DFT results

amorphous SiO2 after drying, with 1.4 free OH/nm² and exposed, strained Si centers, C atom (bonded to 3 H and O; one of 3 alike) of intact adsorbed Si(nPr)(OMe)3, coverage 0.69 per nm² by r2SCAN ΔSCF on r2SCAN+rVV10 geometries (remark: not checked against measurements; one small patch, and a learned potential made the glass; the surface is metastable, as it has a lower form) -> core-level C 1s binding-energy shift (relative to C bonded to 3 H and O in gaseous Si(nPr)(OMe)3) 0.56 eV, initial-state part of the C 1s shift (relative to C bonded to 3 H and O in gaseous Si(nPr)(OMe)3) 1.32 eV, final-state (screening) part of the C 1s shift (relative to C bonded to 3 H and O in gaseous Si(nPr)(OMe)3) -0.76 eV
0.25 ML O(hcp)/Ru(0001)-(2×2), C atom (bonded to 2 H, C and Si) of intact adsorbed Si(nPr)Cl3, coverage 0.99 per nm² by r2SCAN ΔSCF on r2SCAN+rVV10 geometries (remark: not checked against measurements; at best metastable, as a reacted form is lower) -> core-level C 1s binding-energy shift (relative to C bonded to 2 H, C and Si in gaseous Si(nPr)Cl3, after adding the adsorbate-free surface's work function) -0.93 eV, initial-state part of the C 1s shift (relative to C bonded to 2 H, C and Si in gaseous Si(nPr)Cl3, after adding the adsorbate-free surface's work function) 0.82 eV, final-state (screening) part of the C 1s shift (relative to C bonded to 2 H, C and Si in gaseous Si(nPr)Cl3, after adding the adsorbate-free surface's work function) -1.75 eV
clean m-HfO2(001), C atom (bonded to 2 H, C and S) of intact adsorbed EtSH, coverage 0.95 per nm² by HSE06 ΔSCF on r2SCAN+rVV10 geometries (remark: not checked against measurements; the surface is metastable, as it has a lower form; at best metastable, as a reacted form is lower) -> core-level C 1s binding-energy shift (relative to C bonded to 2 H, C and S in gaseous EtSH) -0.48 eV
adsorbate-free Mo(110), C atom (bonded to 2 O and C, and to Mo of the surface) of intact adsorbed EtCOOH, coverage 0.89 per nm² by PBEsol ΔSCF on r2SCAN+rVV10 geometries (remark: not checked against measurements) -> C 1s BE shift referenced to C with 2 O and one C as bonded neighbours in propanoic acid vapour, after addition of the adsorbate-free substrate's work function -3.49 eV
Al2O3(0001) (α phase, clean surface), C atom (bonded to 3 H and C; one of 4 alike) of intact adsorbed Si(OEt)4, coverage 0.73 per nm² by HSE06 ΔSCF on r2SCAN+rVV10 geometries (remark: not checked against measurements) -> core-level C 1s binding-energy shift (relative to C bonded to 3 H and C in gaseous Si(OEt)4) 0.67 eV